First-principles data

When the band of the bend of SiH bonded to three Si (2 modes per cell) at the reacting site before the step Si-H* + HfCl4 → Si-Cl* + HfHCl3 on Si(100)-(2×1), with one H on each dimer atom (1.2 nm² cell) is calculated with rev-vdW-DF2, the harmonic vibrational frequency (intensity-weighted average) is 592 cm^-1.
When the band of the Si-O stretch of OH bonded to Si (mixed with the motion of the slab's own bonds; the higher in wavenumber of 2 such; one mode per cell) at the reacting site before the step O-H* + SiHCl3 → O-SiHCl2* + HCl on amorphous SiO2 surface model (OH coverage = 4.1 nm⁻²) (cell area 1.5 nm²) is calculated with r2SCAN+rVV10 (remark: such values missed their lab check in r2SCAN+rVV10; one small patch, and a learned potential made the glass), the harmonic vibrational wavenumber ν̃ is 964 cm^-1 and the harmonic vibrational frequency upon H-to-D isotopic substitution is 944 cm^-1.
We ran HSE06 at r2SCAN's lattice on a C dopant on an O site next to H in an interstitial position (C(O)–H(i)) in monoclinic HfO2 (P2_1/c) (charge +3, at a 3-fold site of O, C1 symmetry, local vibrational mode: the 2nd highest of 5, a bend or wag of H across its bond to C) and found that its ω_harm is 1314 cm^-1.
We ran rev-vdW-DF2 on the band of the N-H stretch of hydrogen-bonded NH bonded to two Si (the higher in wavenumber of 2 such; one mode per cell) at the reacting site after the step N-H* + SiH2I2 → N-SiH2I* + HI on β-Si3N4(0001) surface terminated with 6.0 NH2 and 6.0 NH per nm² (cell area 1.5 nm²) (remark: such values missed their lab check in r2SCAN+rVV10; the product may have lower forms) and found that its harmonic vibrational wavenumber ν̃ is 3176 cm^-1.
We ran r2SCAN+rVV10 on the band of the bend of CH bonded to two C and Hf (mixed with the bend of OH bonded to two Al; the 6th highest in wavenumber of 8 such; one mode per cell) at the reacting site after the step O-H* + Hf(MeCp)2Me(OMe) → O-Hf(MeCp)2(OMe)* + CH4 on hydroxylated α-Al2O3(0001) (15.3 bridging OH/nm²) (cell area 1.4 nm²) (remark: such values missed their lab check in r2SCAN+rVV10; the product may have lower forms) and found that its harmonic vibrational wavenumber ν̃ is 894 cm^-1 and its harmonic vibrational frequency upon H-to-D isotopic substitution is 697 cm^-1.
When the band of the Si-H stretch of SiH bonded to three C (one mode per cell) at the reacting site before the step Cl* + H* → HCl(g) (at two neighbouring top atoms (Si-Cl and Si-H)) on 4H-SiC(0001) with adsorbed H covering the rest of the surface (cell area 1.0 nm²) is calculated with rev-vdW-DF2, the harmonic vibrational wavenumber ν̃ is 2125 cm^-1.